Simulation summary

Ca-Cu-Zn compound Ca2Cu3Zn14 (space group R-3m), (10-14) surface plane by DFT (r2SCAN) => surface energy σ 1.23 J/m2
wurtzite BeO (space group P63mc), (10-10) surface plane by DFT (r2SCAN) => surface energy σ 1.57 J/m2
B5CSc3 (space group P-62m), (0001) surface plane by DFT (r2SCAN) => surface energy σ 3.10 J/m2
rubidium iridium tantalum oxide (RbIrTaO6) (space group Imm2), (001) surface plane by DFT (r2SCAN) (remark: may be polar) => surface energy σ 0.80 J/m2
vanadium manganese cobalt germanide (VMn2Co3Ge3) (space group Ima2), (231) surface plane by DFT (r2SCAN) => surface energy σ 1.68 J/m2
rhodium gallium germanide (Rh3Ga3Ge4) (space group Im-3m), (111) surface plane by DFT (r2SCAN) => surface energy σ 1.12 J/m2
Zr2CN (space group Fd-3m), (100) surface by DFT (r2SCAN) => surface energy σ 1.62 J/m2
As2CdGa4Se4 (space group C222), (031) surface plane by r2SCAN+rVV10 => surface energy σ 0.66 J/m2
holmium boride (HoB12) (space group Fm-3m), (111) surface plane by DFT (r2SCAN) => surface energy σ 3.09 J/m2
cobalt rhodium phosphide (CoRhP) (space group F-43m), (331) surface plane, non-spin-polarized by DFT (r2SCAN) => surface energy σ 2.02 J/m2
Mg6GeO8 (space group Fm-3m), (210) surface by DFT (r2SCAN) => surface energy σ 1.73 J/m2
GeO4Sn (space group Cmmm), (331) surface plane by DFT (r2SCAN) => surface energy σ 1.40 J/m2
Hf2Os2PdPtSb4Zr2 (space group R3m), (11-20) surface plane by DFT (r2SCAN) => surface energy σ 1.69 J/m2
yttrium arsenide (YAs) (space group P63/mmc), (10-10) surface plane by DFT (r2SCAN) => surface energy σ 0.94 J/m2
(B2P3H12)(BF4) (space group P1), (2-11) surface by r2SCAN+rVV10 => surface energy σ 0.19 J/m2
CsTa3O8 (space group Cmcm), (010) surface by DFT (r2SCAN) => surface energy σ 0.28 J/m2
indium gallium telluride (InGaTe5) (space group I-4), (110) surface plane by DFT (r2SCAN) => surface energy σ 0.22 J/m2
CsCl-type LiAg (space group Pm-3m), (111) surface by DFT (r2SCAN) => surface energy σ 0.78 J/m2
AgSbSe2Sn2Te2 (space group Cmmm), (021) surface plane by r2SCAN+rVV10 => surface energy σ 0.38 J/m2
mercury zinc selenide (Hg2Zn5Se5) (space group Pm), (001) surface plane by r2SCAN+rVV10 => surface energy σ 0.31 J/m2
B4NZr3 (space group R-3m), (01-18) surface plane by DFT (r2SCAN) => surface energy σ 2.32 J/m2
CaV2O6 (space group I4mm), (100) surface by DFT (r2SCAN) => surface energy σ 0.52 J/m2
Na2CN2 (space group C2/m), (20-1) surface by DFT (r2SCAN) => surface energy σ 0.37 J/m2
titanium beryllium germanide (TiBeGe) (space group P63/mmc), (11-24) surface plane by DFT (r2SCAN) => surface energy σ 1.76 J/m2